First-principles data

Compound; Space group; Case; Functional; Remark; Result
ThSnTe3; P21/m; -; MACE-MPA-0 (machine-learned potential); without LO-TO splitting; top zone-centre optical mode 131 cm^-1
triclinic C14H14N4O4; P-1; +1.5% biaxial strain in the (001) plane; r2SCAN+D3(BJ); -; "a 4.704 Å; b-axis lattice constant 8.727 Å; lattice constant c 8.700 Å; calculated density 1.509 g/cc; average nearest-neighbour interatomic distance 1.135 Å; minimum first-shell distance around N 1.253 Å"
trigonal Sr2In6Sn; P-3m1; -; WC; -; calculated Eg 0.00 eV
cubic Pt7Pd; Fm-3m; at 6 GPa; GFN1-xTB (tight binding); -; atomic volume 16.6 Å3/atom
rhombohedral Ca4Se3; R-3m; +1.5% biaxial strain in the (11-20) plane; DFT (PBEsol); -; atomic volume 28.6 Å3/atom
Na2TcF6; P-3m1; -; WC; -; calculated Eg 0.00 eV
tetragonal MgY2Ag; P4mm; -; OFR2; -; "density of states within about 0.2 eV of the Fermi energy 1.322 states/eV per atom; mean Fermi speed 2.431 10⁵ m/s; relative energy vs. the P4/mmm polymorph 97.44 meV atom⁻¹"
Pt5InGe; P4/mmm; -; r2SCAN meta-GGA; -; formation energy per atom -0.45 eV/atom
monoclinic YSc2InN4; Cm; -; SOGGA11; -; calculated smallest direct gap 1.587 eV
trigonal GaBP2; P3m1; +0.8% biaxial strain in the (11-20) plane; HSE06 hybrid DFT; -; calculated smallest direct gap 1.275 eV
rhombohedral KHfTe2; R3m; -; DFT (PBEsol); -; lowest zone-center optical phonon frequency (negative if imaginary) 90.38 cm^-1
orthorhombic SrCa2Sn4; Immm; -; PBEsol+SOC; -; density of states within about 0.2 eV of the Fermi energy 0.467 states/eV per atom
tetragonal YScSb; P4/nmm; -; DFT (PBEsol); -; formation energy per atom -0.93 eV/atom
trigonal Ag2Si3; P-3m1; -; SCAN; -; calculated Eg 0.00 eV
orthorhombic LiSb3O4Br2; Amm2; on the lattice of LiSb3O4Cl2; HSE06 hybrid DFT; -; "calculated smallest direct gap 3.506 eV; Hill-averaged shear modulus GH 35.24 GPa; VRH Young's modulus 90.61 GPa; polycrystalline Poisson's ratio ν (Hill average) 0.285; longitudinal sound velocity vl (polycrystalline) 4.427 km s⁻¹; transverse elastic wave velocity in the polycrystal 2.426 km s⁻¹"
tetragonal LuNb2Al4; I4/mmm; -; vdW-DF2; -; density of states within about 0.2 eV of the Fermi energy 0.499 states/eV per atom